Calculated properties

In2TeSe [P2/m] | vdW-DF2 | volume 37.9 Å³ per atom
Ti2Pt3Zn (100) [C2/m], 8.2 Å film | LDA (remark: doubtful) | work function 3.96 eV
Zr3TaSi2 [Fmm2] | HSE12 | density of states within about 0.4 eV of the Fermi level 0.319 states/eV per atom
Sr2Pd2In3 (001) [C2/m], 13.9 Å film | r²SCAN | mean distance to the nearest neighbour 2.862 Å | distance between the film's outermost nuclei 12.72 Å | shortest distance between two atoms 2.738 Å
CaY2Au2ZnIn3 [Imm2] | N12 | density of states within about 0.4 eV of the Fermi level 0.438 states/eV per atom
PtPdSi2 (010) [Pmc21], 12.0 Å film | PBEsol | surface energy 2.24 J/m²
PbSn2S2Se (110) [Cmc21], 5.7 Å film | r²SCAN | calculated smallest direct gap 2.088 eV
Ca4MnHgO6 [C2/m] | TASK | magnetic moment 0.42 μB per atom